Computed values

r2SCAN ΔSCF predicts that a Ga atom (with a share of the trapped electrons; neighbours O at 1.85, 1.86 and 1.95 Å; nearest metal In at 2.62 Å; 1.54 Å from the defect) at an O vacancy (charge 0; the missing O was bonded to 2 In and 1 Ga; nearest metals Ga at 1.5 Å, In at 1.8 Å, In at 2.4 Å, Zn at 3.2 Å and Zn at 3.2 Å) in amorphous InGaZnO4 quenched at 3 K/ps (remark: not checked against measurements; a learned potential made the glass) has a Ga 2p core-level binding energy shift relative to the Ga average in the defect-free film of -0.35 eV.

HSE06 ΔSCF on r2SCAN geometries gives a Ga atom (neighbours O at 1.86, 1.88, 2.05 and 2.15 Å; H at 1.64 Å; nearest metal Ga at 3.07 Å; 1.64 Å from the defect) at an O vacancy holding one H (charge +1; as H on metal; the missing O was bonded to 3 Ga; nearest metals Ga at 1.8 Å, Ga at 1.8 Å, Ga at 2.6 Å, Ga at 3.1 Å and Ga at 3.4 Å) in non-crystalline Ga2O3 (remark: not checked against measurements; a learned potential made the glass; without the cell's charged background, about 0.2 eV higher per unit of positive charge) a Ga 2p core-level binding energy shift relative to the Ga average in the defect-free film of 0.63 eV.